Simulation summary

When double perovskite barium indium niobate (ion: Cu, by: interstitial, directions: 1) is calculated with a learned potential (on structures that it relaxed and DFT didn't), the MLFF-predicted migration energy Em of Cu_i along the easiest route is 0.99 eV.
We ran a learned potential (on structures that it relaxed and DFT didn't) on Ti3N [R-3c, No. 167] (ion: Cu, by: interstitial, directions: 1) and found that its MLFF-predicted migration energy Em of Cu_i along the easiest route is 1.97 eV.
When Mg11Mn2O13 [Immm] (ion: Cu, by: interstitial, directions: 1) is calculated with a learned potential (on structures that it relaxed and DFT didn't), the MLFF-predicted migration energy Em of Cu_i along the easiest route is 0.189 eV.
We ran a learned potential (on structures that it relaxed and DFT didn't) on In3AlO6 [R-3] (ion: Cu, by: interstitial, directions: 1) and found that its MLFF-predicted migration energy Em of Cu_i along the easiest route is 0.73 eV.
When inverse spinel nickel gallate [Imma, No. 74] (ion: Cu, by: interstitial, directions: 1) is calculated with a learned potential (on structures that it relaxed and DFT didn't), the MLFF-predicted migration energy Em of Cu_i along the easiest route is 0.549 eV.
When Mg2TeSe [R3m] (ion: Cu, by: interstitial, directions: 1) is calculated with a learned potential (on structures that it relaxed and DFT didn't), the MLFF-predicted migration energy Em of Cu_i along the easiest route is 0.63 eV.